- V3Zn6Al2Ga (No. 12), -0.75% biaxial strain in the (001) plane: r2SCAN meta-GGA lowest ω_opt(Γ) (< 0 if imaginary) 123.4 cm^-1
- C11b Ti2Pd: DFT (PBEsol) lowest ω_opt(Γ) (< 0 if imaginary) 157.1 cm^-1
- zincblende zinc(II) sulfide, +6.75% shear strain between [110] and [001]: r²SCAN+D3(BJ)-ATM lowest ω_opt(Γ) (< 0 if imaginary) 271.1 cm^-1, average electronic part of the relative permittivity 5.466, mean long-wavelength refractive index 2.338 [measured: unstrained ZnS (zinc blende, F-43m): electronic permittivity = 5.1; unstrained ZnS (zincblende, F-43m): refractive index = 2.37 (average index)]
- Ca2Au2AsSb (No. 156): r2SCAN meta-GGA lowest ω_opt(Γ) (< 0 if imaginary) 47.57 cm^-1
- BaTlO6I (P312): DFT (PBEsol) lowest ω_opt(Γ) (< 0 if imaginary) 61.47 cm^-1
- InAlGa2Sb4 (Amm2): r2SCAN meta-GGA lowest ω_opt(Γ) (< 0 if imaginary) 36.93 cm^-1
- Ta5Pd2 (No. 139), +2.4% biaxial strain in the (001) plane: EAM (force field) lowest ω_opt(Γ) (< 0 if imaginary) 59.64 cm^-1
- GaAl6As7 (No. 160): PET-OMat-S (machine-learned potential) lowest ω_opt(Γ) (< 0 if imaginary) 37.96 cm^-1, mean κ_lat (T = 300 K) 40.57 W/m·K, κ_lat ⊥ c at room temperature 44.96 W/m·K, lattice contribution to the c-axis thermal conductivity at room temperature 31.79 W/m·K, average lattice thermal conductivity of the isotopically pure crystal at room temperature 40.78 W/m·K